DFT results

compound & space group & system & functional & remark & result \\
\hline
ZnTe (zinc telluride) & No. 216 & vacancy-type Frank partial dislocation, Burgers vector 1/3⟨111⟩, line along ⟨110⟩, fault plane (111), lowest core structure found, dipole array with cores 20 Å apart & r²SCAN & not checked against measurements & Kb²/4π 0.228 eV/Å; dislocation excess volume per unit length (average of Te and Zn cores) 4.1 Å³/Å \\
added lithium atom in sp²-hybridized amorphous BN & - & Fermi level at mid-gap & r²SCAN & not checked against measurements; the glass is a bond-switching model & thermodynamically stable charge state 1 e \\
gaseous PtBr(CO)⁺ & - & singlet, cation of: bromo(carbonyl)platinum & ωB97X-D3(BJ) & - & d(Pt–Br) 2.299 Å; d(Pt–C) 1.838 Å; Br-Pt-C bond angle 92 ° \\
Y-doped wurtzite Al$_{0.75}$Sc$_{0.25}$N with Y on 8.33% of cation sites & - & (0001) film at -3% biaxial strain, one quasi-random Al32Sc12Y4N48 cell, lowest unconstrained path found for polarization reversal in 48 formula units & r²SCAN & not checked against measurements & polarization switching barrier 65.9 meV per formula unit \\
asymmetric 43.2° grain boundary (5 -8 4)/(-10 -2 1) (Σ35) in fluorite PtAl2 & - & - & r²SCAN & may depend on the cell's size & interface excess volume per area -0.12 Å; minimum Al–Al separation 2.55 Å; shortest Al-Pt contact 2.42 Å; minimum Pt–Pt separation 2.81 Å \\
the aqueous equilibrium [MoCl(H2O)5]²⁺ + Cl⁻ ⇌ [MoCl2(H2O)4]⁺ + H2O & - & - & r²SCAN-D4/SMD//B3LYP-D4 with 12 explicit outer waters & the same calculation in ωB97M-V/SMD missed its lab check; the method's mean absolute error on like measurements is 1.9 log units & lg K for complex formation at 25 °C 0.6 \\
bare Cu(111) & - & surface Cu atom (bonded to 9 Cu, and to Al of the adsorbate; level with the adsorbate-free surface's top heavy atom; one of 2 alike) beside intact adsorbed AlMe3, coverage 1.14 per nm² & r²SCAN on r²SCAN+rVV10 geometries & - & Bader charge on Cu in the ground state -0.13 e; Bader charge on Cu in the core-hole state, including the charge of the hole 0.38 e \\
(Zn, Ge)-codoped w-GaN with Zn on 16.7% and Ge on 16.7% of cation sites & - & stress-free, one quasi-random Ga32Zn8Ge8N48 cell & PBEsol & not checked against measurements & lattice parameter a 3.186 Å; c-axis lattice parameter 5.194 Å \\
amorphous InGaZnO$_{4}$ quenched at 270 K/ps & - & H atom (of a hydroxyl; nearest O at 0.967 and 2.42 Å; its O has Zn at 1.95 Å (which has 4 O), Zn at 2.24 Å (5 O), In at 2.25 Å (6 O)) at interstitial H (charge -1; as a hydroxyl; nearest metals Zn at 2.4 Å, Zn at 2.4 Å, In at 2.5 Å, Ga at 2.6 Å and In at 2.6 Å) & r²SCAN & such values missed their lab check, which had only other elements; a learned potential made the glass; metals trap two of the electrons, and in HSE06 such forms are almost never as stable as charge +1 & ²H quadrupole coupling C_Q (eQV_zz/h) 0.294 MHz; EFG tensor asymmetry 0.02 \\
CH$_{2}$CCCH adsorbed on the Rh(211) surface & - & - & rev-vdW-DF2 & - & d(C_ads–Rh_surf), shortest 1.96 Å; C-H bond length of the adsorbed species 1.10 Å; longest C-C bond length in the adsorbate 1.43 Å \\
diamond-cubic Ge & Fd-3m & W on Ge's site & DD-RSH-CAM & an unsure finite-size correction; spin-orbit coupling matters here, and is left out; less sure for a partly filled d or f shell; a charge may not be stable; this method missed its lab check & acceptor level (0/-1) above E$_{v}$ 0.67 eV; acceptor level (0/-1) below E$_{c}$ 0.05 eV \\
amorphous-phase Ga$_{2}$O$_{3}$ & - & Ga atom (neighbours O at 1.93, 1.94, 1.98, 2.03 and 2.12 Å; nearest metal Ga at 2.99 Å; 4.5 Å from the defect) at an O vacancy (charge +1; the missing O was bonded to 3 Ga; nearest metals Ga at 1.7 Å, Ga at 1.9 Å, Ga at 2.1 Å, Ga at 3.0 Å and Ga at 3.5 Å) & LAK on r²SCAN geometries & not checked against measurements; a learned potential made the glass; the isotropic part lacks core polarization; this form is never the stable one in HSE06 & isotropic ⁶⁹Ga hyperfine interaction A$_{iso}$ 83.0 MHz; smallest-magnitude ⁶⁹Ga A-tensor principal value 79.0 MHz; intermediate-magnitude principal component of the gallium-69 hyperfine interaction 79.0 MHz; ⁶⁹Ga hyperfine coupling A$_{zz}$ (largest-magnitude principal value) 92.0 MHz \\